compound, symmetry, system, method, remark, result
monoclinic W₁₅HfB₁₆, No. 5, (331) face, DFT (r2SCAN), -, surface energy 2.64 J/m^2
orthorhombic VTa, No. 65, -, DFT (r2SCAN), -, net magnetization 0.00 μ_B/atom
orthorhombic ordered Mg₀.₅Cd₀.₅S, No. 26, -, r2SCAN+rVV10, no self-trapped carrier was found, STH binding energy 0.00 eV
triclinic CdTi₅₃C₂₇N₂₇, No. 1, -, DFT (r2SCAN), -, formation enthalpy -1.44 eV per atom
Lu2Se2S, R-3m, (0001) surface, r2SCAN+rVV10, -, E_vac − E_VBM (semilocal DFT) 6.79 eV; semilocal EA 5.02 eV
alpha-Al₂BaGe₂, -, -, DFT (r2SCAN), -, incompressibility 58 GPa
tetragonal SnCu₂, No. 129, compare: elements, DFT-LDA, -, V_LDA 14.89 Å^3/atom; formation energy in the local density approximation -0.009 eV per atom
NaZn2F6, P-31m, -, DFT (r2SCAN), -, modulus of elasticity in shear 22 GPa; tensile modulus 56 GPa
InIrO4, P2/c, -, r2SCAN+rVV10, -, density ρ 8.81 g/cc; E_hull (compound itself excluded from the hull) 82 meV atom⁻¹; E_coh per atom 4.82 eV per atom; DOS at EF 0.36 per eV per atom
LiBaSb, P63/mmc, -, DFT (r2SCAN), -, modulus of elasticity in shear 25 GPa; tensile modulus 60 GPa
BaCaSi, Pnma, (101) surface, the study of adsorption in HSE06+D4 (starting from r2SCAN's structures), at this coverage, HSE06-D4 Ead of H -0.49 eV
triclinic Pd₁₃B₂, No. 2, (011̄) face, DFT (r2SCAN), -, surface energy 1.67 J/m^2